Q: What does r2SCAN give for Zn<sub>2</sub>RbF<sub>6</sub> [P-31m]?
A: The minimum zinc–fluorine bond distance d<sub>min</sub> is 1.98 Å and the minimum rubidium–fluorine bond distance d<sub>min</sub> is 2.82 Å.

Q: What does r²SCAN+rVV10 give for ScLaNa<sub>2</sub>Te<sub>4</sub> [P2/m]?
A: The minimum scandium–tellurium bond distance d<sub>min</sub> is 2.98 Å, the minimum sodium–tellurium bond distance d<sub>min</sub> is 3.14 Å and the minimum lanthanum–tellurium bond distance d<sub>min</sub> is 3.18 Å.